Computed values

crystal, system, functional, remark, result
"silicon–silicon bond cleavage of SiF3–SiH2CH3 by OH⁻ in water, modelling carbon-doped silicon", "3 further explicit waters, etchant at 1 mol/L, associative path", ωB97M-V/SMD//B3LYP-D4, this method missed its lab check, "activation free energy at 25 °C (largest rise from the reactants or any earlier minimum) 96.3 kJ/mol; log10 k (Eyring, per bond, k in s⁻¹, 25 °C, 1 M etchant) -4.1"
reaction of SiH2(GeH3)–GeH3 (model compound for SiGe) with HF and the H3O⁺ ion that cleaves the Si–Ge linkage in water, "3 further explicit waters, etchant at 1 mol/L, its parts already together, an alternative to the lowest path found, associative path", ωB97M-V/SMD//B3LYP-D4, "this method missed its lab check; rough, as a constrained structure stands in for a saddle; ωB97M-V's barriers for Ge and SiGe are far above those from measured etch rates", activation free energy at 25 °C (largest rise from the reactants or any earlier minimum) 128.7 kJ/mol
aqueous cleavage of the Si-O bond of Si(OH)3-OSO2OH (a cluster model of SiO2 in sulfuric acid) by HO2⁻ (keeping its O-O bond), "3 further explicit waters, etchant at 1 mol/L, an alternative to the lowest path found, associative path", r²SCAN-D4/SMD//B3LYP-D4, this method missed its lab check, activation free energy at 25 °C (largest rise from the reactants or any earlier minimum) 43.5 kJ/mol
"aqueous Al(NH2)2(NH3)-NHAl(NH2)2(NH3) + HF reaction (Al–N cleavage, AlN cluster model)", "3 further explicit waters, etchant at 1 mol/L, a path on which the metal first binds the new group", ωB97M-V/SMD//B3LYP-D4, "this method missed its lab check; the metal has fewer neighbors than in many solids, so may react far more easily than its film; the metal may hold too few waters; ωB97M-V's barriers on metals are below measured ones; forms with a further bridge, which can be much lower, were left out", "activation free energy at 25 °C (largest rise from the reactants or any earlier minimum) 45.7 kJ/mol; log10 k (Eyring, per bond, k in s⁻¹, 25 °C, 1 M etchant) 4.8"
"breaking of the In-As bond in a cluster model of InAs, In(OH)2(H2O)-AsH2, on reaction with OH⁻ in the aqueous phase", "6 further explicit waters, etchant at 1 mol/L, hydrolysis", ωB97M-V/SMD//B3LYP-D4, "this method missed its lab check; the metal has fewer neighbors than in many solids, so may react far more easily than its film; the metal may hold too few waters; ωB97M-V's barriers on metals are below measured ones", "activation free energy at 25 °C (largest rise from the reactants or any earlier minimum) 103.2 kJ/mol; log10 k (Eyring, per bond, k in s⁻¹, 25 °C, 1 M etchant) -5.3"
Ga–O bond cleavage in Ga(OH)2(H2O)-OGa(OH)2(H2O) (a cluster model of Ga2O3) by aqueous NH2OH attacking through its O atom, "3 further explicit waters, etchant at 1 mol/L, a path on which the metal first binds the new group", PBE0-D3(BJ)/SMD//B3LYP-D4, "this method missed its lab check; the metal has fewer neighbors than in many solids, so may react far more easily than its film; the metal may hold too few waters; ωB97M-V's barriers on metals are below measured ones; forms with a further bridge, which can be much lower, were left out", "activation free energy at 25 °C (largest rise from the reactants or any earlier minimum) 29.7 kJ/mol; log10 k (Eyring, per bond, k in s⁻¹, 25 °C, 1 M etchant) 7.6"
aqueous-phase H2O2 oxidation of the Si(SiH3)(OH)2-SiH3 cluster model of Si at its Si-Si bond, "2 further explicit waters, etchant at 1 mol/L, multistep oxidation", ωB97M-V/SMD//B3LYP-D4, this method missed its lab check, "activation free energy at 25 °C (largest rise from the reactants or any earlier minimum) 84.6 kJ/mol; log10 k (Eyring, per bond, k in s⁻¹, 25 °C, 1 M etchant) -2.0; log10 of the dilute-limit bimolecular TST rate constant per bond in M⁻¹ s⁻¹ at 25 °C -2.0"
the aqueous cleavage of the Si-O bond of Si(OH)3-OH by H3PO4 with H3O⁺, "3 further explicit waters, etchant at 1 mol/L, its parts already together, associative path", LC-ωPBE-D3(BJ)/SMD//B3LYP-D4, this method missed its lab check, activation free energy at 25 °C (largest rise from the reactants or any earlier minimum) 58.3 kJ/mol; log10 of the Eyring rate constant per bond (s⁻¹) at 25 °C and 1 M preassociated etchant 2.6
Si-Si oxidation in SiH(SiH3)F-SiH3 (Si cluster model) by aqueous H2O2 + NH3, "3 further explicit waters, etchant at 1 mol/L, its parts already together, multistep oxidation", ωB97M-V/SMD//B3LYP-D4, this method missed its lab check, activation free energy at 25 °C (largest rise from the reactants or any earlier minimum) 35.8 kJ/mol; log10 of the Eyring rate constant per bond (s⁻¹) at 25 °C and 1 M preassociated etchant 6.5
"breaking of the Si-N bond in a cluster model of SiCN, SiF3-NHCH3, on reaction with OH⁻ in the aqueous phase", "3 further explicit waters, etchant at 1 mol/L, a second alternative to the lowest path found, associative path", PBE0-D3(BJ)/SMD//B3LYP-D4, this method missed its lab check; ωB97M-V's Si-N barriers are far below those from measured etch rates, activation free energy at 25 °C (largest rise from the reactants or any earlier minimum) 41.3 kJ/mol
"Si(OSiH3)(OH)F-OSiH3 + 2 HF reaction (aqueous, Si-O cleavage, SiO2 cluster model)", "3 further explicit waters, etchant at 1 mol/L, its parts already together, an alternative to the lowest path found, associative path", r²SCAN-D4/SMD//B3LYP-D4, this method missed its lab check, activation free energy at 25 °C (largest rise from the reactants or any earlier minimum) 43.3 kJ/mol
reaction of SiH(GeH3)(OH)–GeH3 (model compound for SiGe) with HF and the H3O⁺ ion that cleaves the Si–Ge linkage in water, "3 further explicit waters, etchant at 1 mol/L, its parts already together, an alternative to the lowest path found, associative path", LC-ωPBE-D3(BJ)/SMD//B3LYP-D4, this method missed its lab check; ωB97M-V's barriers for Ge and SiGe are far above those from measured etch rates, activation free energy at 25 °C (largest rise from the reactants or any earlier minimum) 109.6 kJ/mol